Computed values

[GGA-PBE] NaAgO(110) surface (F-43m), film thickness 5.9 Å: calculated smallest direct gap = 0.406 eV
[MACE-MPA-0 (machine-learned potential)] VWSi4 (C2/m): shear modulus (Hill average) = 151.1 GPa, Young's modulus (Hill average) = 374.5 GPa
[r²SCAN] Zr3Ge3N8 (C2), Al substituting for Ge (site 2 of 2), 1 in 6: substitution energy = -1.41 eV
[GGA-PBE] HfTiO4 (Pc), (010) surface, 14.7 Å film: electron affinity = 4.62 eV
[PBE+D3(BJ)] ordered In0.5Ga0.5Se (R3m), free-standing 2D crystal, 2 layers thick: cleavage energy = 0.33 J/m2
[GGA-PBEsol] TaCu(10-10) surface (R-3m), film thickness 6.4 Å: mean distance to the nearest neighbour = 2.605 Å, distance between the film's outermost nuclei = 5.787 Å, shortest distance between two atoms = 2.464 Å
[GGA-PBEsol] RbAuI2Br (P-1): shear modulus (Hill average) = 4.44 GPa, Young's modulus (Hill average) = 11.96 GPa, highest zone-centre vibration of the computed cell = 228.3 cm⁻¹, energy of mixing from RbAuI3 and RbAuBr3 in the C2/m structure = 3.722 meV/atom, Poisson's ratio (Hill average) = 0.348, longitudinal speed of sound in a polycrystal = 1.855 km/s
[GGA-PBEsol] ordered CoGe0.125Si0.875 (R3) (remark: doubtful: it includes the strain energy of another functional's geometry): formation energy = -0.65 eV/atom
[GGA-PBEsol] MoB2 (P63/mmc): density of states within about 0.4 eV of the Fermi level = 0.280 states/eV per atom
[SevenNet-0 (machine-learned potential)] ordered Ge0.5Si0.5O2 (P21/c): formation energy = -2.13 eV/atom
[r²SCAN] double perovskite Sr2ZnWO6(010) surface (P21/c), film thickness 5.6 Å: ionization energy = 5.40 eV
[GGA-PBEsol] YNi2Si2(100) surface (I4/mmm), film thickness 5.9 Å (remark: doubtful): density of states within about 0.2 eV of the Fermi level = 0.634 states/eV per atom
[GGA-PBE] PdCoOSe (R3m), (11-20) surface, 9.5 Å film: surface energy = 0.31 J/m2
[HSE03] TiSiC2(11-20) surface (R3m), film thickness 9.6 Å: electron affinity = 3.22 eV
[GGA-PBE] ordered Zr0.5Ti0.5Te2, free-standing 2D crystal: work function = 4.92 eV
[r²SCAN] TaPtS4, free-standing 2D crystal: highest zone-centre vibration of the computed cell = 355.4 cm⁻¹
[GFN1-xTB (tight binding)] GeSi13 (R3m): shear modulus (Hill average) = 45.78 GPa, Young's modulus (Hill average) = 116.0 GPa, elastic constant C11 = 151.2 GPa, elastic constant C12 = 53.08 GPa
[PBE0@PBE] AgNO2 (Imm2), free-standing 2D crystal, 2 layers thick: ionization energy = 7.87 eV
[GGA-PBE] ordered PdSi0.75Ge0.25 (R3): energy of mixing from PdSi and PdGe in the P213 structure = 6.382 meV/atom
[r²SCAN] Ga4NAs3 (Cm): density of states within about 0.4 eV of the Fermi level = 0.051 states/eV per atom
[HSE06] PbSnSe3, sheet: calculated band gap = 0.00 eV
[vdW-DF-cx] α-WO3(100) surface (P4/ncc), film thickness 13.1 Å: ionization energy = 8.32 eV
[rev-vdW-DF2] PdTaNbSe6 (Cm): density of states within about 0.4 eV of the Fermi level = 0.220 states/eV per atom
[r²SCAN] 6R-CaSi2 (R-3m), neutral silicon monovacancy (site 1 of 2), 24-atom supercell, Ca-rich conditions: formation energy = 0.35 eV
[GGA-PBE] Zn5S3SeTe(100) surface (Imm2), film thickness 6.0 Å: surface energy = 0.34 J/m2
[PW91] LiCo2S2O2 (Cm), P substituting for O (site 2 of 3), 25% P: density of states within about 0.4 eV of the Fermi level = 0.582 states/eV per atom, spin polarisation near the Fermi level = -8.23 %, net spin moment of the cell = 0.842 μB, largest spin moment on one atom = 0.311 μB
[GGA-PBEsol] MoSiC2 (R3m): density of states within about 0.4 eV of the Fermi level = 0.475 states/eV per atom
[PET-OMat-S+D3(BJ) (machine-learned potential)] ordered In0.5Ga0.5P(100) surface (Pmn21), film thickness 4.0 Å: surface energy = 0.74 J/m2
[PBE+D3(BJ)] SrCeO3(11-20) surface (P3m1), film thickness 3.9 Å (remark: doubtful: it includes the strain energy of another functional's geometry): surface energy = 0.93 J/m2
[r²SCAN] In4GaAs5 (Imm2), (100) surface, 8.6 Å film: electron affinity = 3.92 eV
[GGA-PBE] LuGa3, (111)-oriented film, approx. thickness 10 Å, In instead of the outermost Ga: mean distance to the nearest neighbour = 2.938 Å, height between the outermost atoms = 8.406 Å, distance from a replaced site to the nearest atom of the rest of the film = 3.060 Å
[SevenNet-0 (machine-learned potential)] BaSrZrTiO6 (Pmm2): volume = 14.1 Å³/atom